First-principles data

formula & symmetry & functional & formation energy [eV/atom] \\
\hline
TeOF$_2$ & No. 4 & r²SCAN & -1.8 \\